Computed values

Crystal, Symmetry, System, Method, Remark, "Defect–dislocation interaction energy at EF = Eg/2 above the VBM, attraction counted as positive, charge 0 at the core and +2 in bulk [eV]"
hexagonal gallium nitride (GaN), "P63mc, no. 186", "interstitial Be atom at an edge-type threading dislocation (a-type), Burgers vector 1/3⟨11-20⟩, line along [0001], glide plane (1-100), core structure: 8 ring, one defect per 10.4 Å of line", dielectric-dependent r²SCAN hybrid on r²SCAN geometries, "the same calculation in r2SCAN missed its lab check in Si; the clean core has a lower form, which was corrected for; the core shifts or is rebuilt, so it depends on the defects' spacing", 4.65